{"compound": "amorphous Al2O3 with 7.2 OH per nm²", "system": "reaction Hf(NEtMe)4 → Hf(NEtMe)3* + NEtMe* (Hf(NEtMe)4 = tetrakis(ethylmethylamido)hafnium), 2.22 nm² cell", "method": "r²SCAN+rVV10", "remark": "one patch of a glass that a learned potential made; the slab has a lower form", "atoms-in-molecules (AIM) charge of the reacting O atom at the transition state [e]": -1.50, "atoms-in-molecules (AIM) charge of the reacting Al atom at the transition state [e]": 2.56, "atoms-in-molecules (AIM) charge of the reacting Hf atom at the transition state [e]": 2.50, "atoms-in-molecules (AIM) charge of the reacting N atom at the transition state [e]": -1.46}
{"compound": "corundum-type Ga2O3", "system": "aluminum in an interstitial position (Al_i)", "method": "r2SCAN", "Q_Bader(Al), q = +3 [e]": 2.58}
{"compound": "amorphous SiO2 with 4.1 OH per nm²", "system": "reaction O-H* + (O)2TaCl3* → (O)3TaCl2* + HCl (later ligand exchange; following O-H* + TaCl5 → O-TaCl4* + HCl and then O-H* + O-TaCl4* → (O)2TaCl3* + HCl; the grafted Ta is bonded to two O of the surface), 1.45 nm² cell", "method": "r²SCAN+rVV10", "remark": "this method missed its lab check on barriers; may be largely strain; one patch of a glass that a learned potential made", "E_act [eV]": 1.13, "reverse barrier from the adsorbed products [eV]": 0.48}
{"compound": "aqueous reaction CH3COOH + In(OH)2(AsH2)(H2O) → In(OH)2(OC(O)(CH3))(H2O) + AsH3", "system": "undissociated molecules at 1 mol/L in pure water, no explicit solvent", "method": "ωB97M-V/SMD//B3LYP-D4", "remark": "checked against only a few measurements", "free-energy change ΔG from reactants to products at 25 °C [kJ mol⁻¹]": 17.8, "electronic reaction energy [kJ mol⁻¹]": 19.0}
{"compound": "isolated neutral In–Os atom pair", "system": "lowest electronic state found, head-on collision, by centre-of-mass energy", "method": "scalar-relativistic PBE0", "remark": "not checked against measurements", "distance of closest approach r_0 at E = 300 eV [Å]": 0.987, "distance of closest approach r_0 at E = 1000 eV [Å]": 0.744, "distance of closest approach r_0 at E = 3000 eV [Å]": 0.548}
{"compound": "the reaction cyclo[CH(SiCl)CHCHCHCH]* → cyclo[CH(Si)CHCHCHCH]* + Cl* on Ni-terminated δ-Ni2Si(100) (axes b < a < c)", "method": "harmonic transition-state theory on r²SCAN+rVV10//rev-vdW-DF2", "remark": "the same calculation in rev-vdW-DF2 missed its lab check on barriers; no saddle, as the path falls straight to the products", "log10 of the forward rate constant in s⁻¹ at 200 °C": 12.2, "log10 of the forward rate constant in s⁻¹ at 300 °C": 12.2, "log10 of the forward rate constant in s⁻¹ at 400 °C": 12.2, "common logarithm of the rate constant of the back reaction in s⁻¹ per site, at 300 °C and unit coverages": 8.5}
{"compound": "substitutional nitrogen impurity (N_O) in an amorphous oxide of In and Ga in the atomic ratio 1:2", "system": "at an O site originally bonded to Ga at 1.89 Å, Ga at 2.10 Å, In at 2.21 Å, In at 2.24 Å", "method": "DD-PBE0", "remark": "a learned potential made the glass; not checked against measurements, and a related check on crystals missed; one site in one model", "transition level (+/-) below E_c [eV]": 1.28, "transition level (+/-) above E_v [eV]": 2.51}
{"compound": "(0001) plane of graphite", "system": "one impact of a neutral 5 eV Ar atom, incident at 60° from the normal, on a line that passes 1.42 Å from C at the top and 1.17 Å from C at the top, slab at 0 K", "method": "r²SCAN molecular dynamics", "remark": "one trajectory, not a mean", "Ar projectile depth at deepest penetration (from the topmost host atom, positive downward) [Å]": -2.25, "closest approach d_min of the incident particle to any C atom [Å]": 2.58}
{"compound": "tetragonal P42/nmc Hf0.5Zr0.5O2 co-doped with Nb on 6.25% of cation sites and N on 3.12% of anion sites", "system": "stress-free, one quasi-random Hf15Zr15Nb2O62N2 cell", "method": "r²SCAN+rVV10", "V per cation [Å³]": 33.35}
{"compound": "VSi2", "space_group": "P6222", "system": "(11-21) slab, outer planes as cut: VSi2/Si/VSi/VSi2 at depths of 0.0/0.3/0.4/1.8 Å", "method": "rev-vdW-DF2", "remark": "not checked against measurements", "workfunction [eV]": 4.6, "measured": "VSi2 (P6222): work function = 3.2 eV (298 K)"}
{"compound": "SiMe3(NMe2) adsorbed on bare θ-TaN(0001), ending in Ta", "system": "coverage 1.12 per nm², intact", "method": "vdW-DF2", "remark": "the same calculation in r2SCAN+rVV10 missed its lab check; the surface is metastable, as it has a lower form; at best metastable, as a reacted form is lower in r2SCAN+rVV10", "ΔE_ads (negative means binding) [eV]": -0.54}
{"compound": "unpassivated Si(111)-2×2 surface with silicon adatoms", "system": "reaction GeH4(g) → GeH3* + H* (dissociative adsorption; GeH3 goes to the Si adatom and H to the Si rest atom) at an adatom and the nearest rest atom (bare Si and bare Si), 1.54 nm² cell", "method": "r²SCAN+rVV10", "ZPE(TS) − ZPE(adsorbed state) [eV]": -0.09, "difference in zero-point energy between the transition state and the separated reactants [eV]": -0.08, "ZPE contribution to the adsorption energy of the precursor state before reaction [eV]": 0.01, "ZPE(product) − ZPE(separated reactants) [eV]": 0.06}
{"compound": "4-atom Ni cluster on the Rh(111) surface", "system": "lowest form found, unreacted with the surface", "method": "RPBE", "remark": "the same calculation in r2SCAN+rVV10 missed its lab check", "average adatom–adatom binding energy per atom of the cluster, isolated-adatom reference (positive = attractive) [eV]": 0.35, "E_(N−1) + E_1 − E_N (adsorbed clusters and isolated adatom) [eV]": 0.50, "formation energy per metal atom (reference: bulk metal) [eV]": 0.59, "cohesive energy per atom of the adsorbed cluster, including its bonding to the surface, vs. free atoms (positive = bound) [eV]": 3.55, "energy required to break up into separate 2- and 2-atom clusters on the surface [eV]": 0.82}
{"compound": "AlH2(CH3)* dissociation into AlH2* and CH3* on the Al/Ir-terminated IrAl(110) surface", "method": "RPBE//rev-vdW-DF2", "remark": "this method puts whole depositions too far uphill; a bond is so stretched that an adsorbate may be little more than its pieces", "ΔE_rxn (species adsorbed separately) [eV]": 0.87}
{"compound": "amorphous phase of In-Ga-Zn-O with 3:1:2 cation stoichiometry", "system": "Ga atom (bonded to 4 O; 2.50 Å from the defect) at interstitial H (charge -1; as a hydroxyl; nearest metals Ga at 2.5 Å, In at 2.8 Å, Zn at 2.8 Å, Zn at 3.2 Å and Ga at 3.3 Å)", "method": "r2SCAN", "remark": "not checked against measurements; a learned potential made the glass; it may ionize in a larger cell; metals trap two of the electrons, and in HSE06 such forms are almost never as stable as charge +1; without the cell's charged background, about 0.2 eV higher per unit of positive charge; with the core hole its sign may differ", "Ga 1s binding energy shift in the initial-state approximation, relative to the Ga mean in the pristine film [eV]": 0.60, "initial-state Ga 1s core-level binding energy shift relative to the same atom in the defect-free structure [eV]": 0.52}
{"compound": "rutile TiO2", "system": "(111) film strained 50% of the way to the lattice of SnO2, space group Cc, the ideal rutile cell's axes a ≤ b, single domain at 0 K and fixed strain", "method": "PBEsol", "remark": "the same calculation in r2SCAN+rVV10 missed its lab check; the cell is polar, so this may be a frozen ferroelectric's response; undoped rutile TiO2 comes out much too soft", "smallest principal static dielectric constant ε_s,min": 81.9, "intermediate principal static relative permittivity": 165, "ε_static (largest eigenvalue)": 510}
{"compound": "1st intermediate of aq. In-P cleavage by HCl (InCl2(H2O)-PH2, cluster model for InP)", "system": "3 further explicit waters, etchant at 1 mol/L, its parts already together, a path on which the metal first binds the new group; at this point: with the bond whole and a new group other than water on the metal", "method": "ωB97M-V/SMD//B3LYP-D4", "Wiberg bond index (WBI) for the In-P bond to the departing group": 0.92, "q_IAO(central In) [e]": 0.96, "IAO partial charge of the leaving phosphorus atom [e]": -0.23}
{"compound": "β-Si3N4", "system": "germanium dopant on a nitrogen site (Ge_N), charge +2, spin 1/2, on the N site with 3 Si at a mean 1.73 Å, about C1 symmetry, nucleus: Si with 3 N at 1.69 to 1.72 Å and 1 Ge at 2.23 Å, 2.23 Å from the atom with the most spin", "method": "PBEsol on HSE06 geometries", "remark": "this charge is never the stable one", "site spin magnetisation (Voronoi-cell integration) [electrons]": 0.028}
{"compound": "antipolar Pbca-Hf0.5Zr0.5O2 with 3.12% of the host cations replaced by magnesium and 1.56% of the oxygen sites left vacant to compensate", "system": "clamped to the polar phase's (111) plane at -2% biaxial strain, in its own lowest orientation, one quasi-random Zr16Hf15MgO63 cell", "method": "PBEsol", "remark": "not checked against measurements", "shortest edge length of the pseudo-cubic unit cell [Å]": 4.980, "middle pseudocubic lattice parameter [Å]": 5.037, "longest edge of the pseudocubic cell [Å]": 5.193}
{"compound": "H-passivated Ge(001)-(2×1)", "system": "reaction PH3(g) + H* → PH2* + H2(g) (exchange with a surface group; the two bonds swap partners) at a surface Sn atom next to Ge, 2.56 nm² cell", "method": "transition-state theory on ωB97M-V//r²SCAN+rVV10", "remark": "not checked against measurements", "log10 of the number of barrier crossings per second per free site from the gas at 1 Torr, 300 °C": -14.1, "log10 of the number of barrier crossings per second per free site from the gas at 1 Torr, 400 °C": -11.5, "log10 of the number of barrier crossings per second per free site from the gas at 1 Torr, 500 °C": -9.5, "log10(k/s⁻¹) from the adsorbed state at 300 °C": -6.8, "log10(k/s⁻¹) from the adsorbed state at 400 °C": -4.1}
{"compound": "InP(110) surface carrying 5.4 adsorbed chlorine atoms per nm², with no adsorbates beforehand", "system": "1.47 nm² cell", "method": "r²SCAN+rVV10", "remark": "a rebuilt layer, which a real surface needn't reach; this method missed its lab check on level shifts", "shift of the vacuum level from the unmodified surface, relative to the potential deep in the slab [eV]": 1.50}
{"compound": "monolayer α-In2Se3", "system": "relaxed from a polar start, fourfold metal below and sixfold above", "method": "LDA", "remark": "not checked against measurements; another form is lower than the polar one", "unit cell length a [Å]": 3.984, "height difference h between the uppermost and lowermost atomic planes [Å]": 6.70, "height of the middle anion above the metals' mean [Å]": 0.426, "P_2D (out of plane, positive upward) [pC/m]": -11.19, "out-of-plane electrostatic potential difference Δφ, vacuum above minus below [V]": -1.264}
{"compound": "amorphous In-Zn oxide (In:Zn = 1:1)", "system": "Zn atom (bonded to 4 O; 2.52 Å from the defect) at interstitial H (charge -1; as a hydroxyl; nearest metals Zn at 2.5 Å, In at 2.6 Å, In at 2.7 Å, Zn at 2.8 Å and In at 2.8 Å)", "method": "r2SCAN", "remark": "not checked against measurements; a learned potential made the glass; it may ionize in a larger cell; metals trap two of the electrons, and in HSE06 such forms are almost never as stable as charge +1; includes a lasting rearrangement of the glass; without the cell's charged background, about 0.2 eV higher per unit of positive charge; with the core hole its sign may differ", "Zn 1s binding energy shift in the initial-state approximation, relative to the Zn mean in the pristine film [eV]": 0.28, "initial-state Zn 1s core-level binding energy shift relative to the same atom in the defect-free structure [eV]": -0.05}
{"compound": "H3O⁺-assisted cleavage of the Si–O bond by HF in water for the Si(OSiH3)(OH)F-OSiH3 cluster model of SiO2", "system": "3 further explicit waters, etchant at 1 mol/L, its parts already together, associative path", "method": "LC-ωPBE-D3(BJ)/SMD//B3LYP-D4", "remark": "this method missed its lab check", "ΔG‡ at 25 °C (maximum rise in G from the reactants or any prior minimum) [kJ mol⁻¹]": 58.9, "log10(k_Eyring/s⁻¹) per bond at 25 °C with 1 mol/L pre-associated etchant": 2.5}